Calculated properties

crystal	symmetry	system	method	remark	result
Sn2Zn2P3Sb	C2, no. 5	-	r²SCAN	-	computed smallest valence-to-conduction band gap at the same k-point 0.655 eV
Al5NiAgRh	P3m1, no. 156	at 6 GPa	r²SCAN	-	lattice parameter along the a axis 4.141 Å; lattice parameter c 7.788 Å; theoretical density 5.805 g/cm³; mean nearest-neighbor separation 2.463 Å; minimum first-shell coordination distance d_min of Ni 2.495 Å; maximum distance from Ni to its first-shell neighbors 3.076 Å
ZnInGaSe3Te	P1	+2.4% uniaxial strain along [100], other dimensions held	r²SCAN	-	electron band mass 0.15 m_e
LiLuPtGe	F-43m	on the lattice of LiLuNiGe	r²SCAN	-	G_Hill 72.85 GPa; Hill-averaged Young's modulus 193.8 GPa; elastic stiffness c11 245.7 GPa; elastic stiffness c12 163.1 GPa; elastic stiffness c44 106.5 GPa
In2Al6As7P	P3m1	-	rSCAN	doubtful	electron band mass 0.33 m_e
TbPdC2	Amm2	-	r²SCAN	-	density of states within about 0.2 eV of the Fermi energy 0.850 states/eV per atom; Fermi velocity averaged over the Fermi surface 1.509 10⁵ m/s; spin polarisation of the electronic states near the Fermi level -65.31 %; largest single-site spin moment (m_max) 5.858 μ_B
RuMnBr6	C2/m, no. 12	-	rev-vdW-DF2	-	magnetization M 0.70 μB/atom
PdOsSc2	P4/mmm, no. 123	-	LDA	doubtful	Fermi velocity averaged over the Fermi surface 5.137 10⁵ m/s
zinc blende tin carbide	-	-	PBEsol	-	linear birefringence (e-ray index minus o-ray index) 0.000
MoTi	P4/nmm, no. 129	on the lattice of MoW	r²SCAN	-	mean nearest-neighbor separation 2.701 Å; average distance from the Ti site to its 8 nearest neighbors 2.773 Å
Sn6AgNi2	C2/m, no. 12	-	SevenNet-l3i5 (machine-learned potential)	-	formation enthalpy -0.07 eV per atom
AlScBr6	Fm-3m, no. 225	on the lattice of ScGaBr6	PBEsol	-	computed smallest valence-to-conduction band gap at the same k-point 1.471 eV
IrNiRhRu	Cmm2, no. 35	-	RPA@r²SCAN	doubtful: it includes the strain energy of another functional's geometry	formation enthalpy 0.31 eV per atom
Zn2Hg2MgSe5	C2221, no. 20	-	HSE06	-	theoretical density 6.028 g/cm³; mean nearest-neighbor separation 2.543 Å; lattice parameter along the a axis 5.932 Å; cell length b 29.80 Å; lattice parameter c 5.929 Å; average distance from the Se site to its 4 nearest neighbors 2.574 Å
SnGe5SeTe5	Cm, no. 8	+1.5% uniaxial strain along [001]	PBEsol	-	computed electronic band gap 0.30 eV
TlBaO3	Pm-3m, no. 221	-	PBEsol	-	formation enthalpy -1.37 eV per atom
Co5Sc	P6/mmm, no. 191	-	PBEsol	-	magnetization M 1.13 μB/atom
ZnAu2Mg3	Cmmm, no. 65	-1% uniaxial strain along [010]	SevenNet-l3i5 (machine-learned potential)	-	cell volume per atom 18.0 Å³/atom
TiHf2VO8	C222	-2% biaxial strain in the (100) plane	HSE12	-	magnetization M 0.08 μB/atom
La2AsBi	P4/mmm, no. 123	-	MACE-MPA-0 (machine-learned potential)	-	bulk modulus B0 52 GPa
BiGaSe2Te	P3m1, no. 156	-	r²SCAN	-	computed electronic band gap 0.00 eV
CuCsF6	R-3, no. 148	-	AM05	doubtful: the cell may not be fully relaxed	electron band mass 3.88 m_e
Pd6Zn2B	Fm-3m, no. 225	on the lattice of Mg2Pd6B	mBEEF	-	density of states within about 0.2 eV of the Fermi energy 0.443 states/eV per atom
MgLi2I4	Cmmm, no. 65	-	vdW-DF2	-	G_Hill 11.89 GPa; Hill-averaged Young's modulus 29.86 GPa; νH 0.256; longitudinal wave velocity of the polycrystalline aggregate 3.006 km s⁻¹; S-wave velocity of the polycrystalline material 1.721 km s⁻¹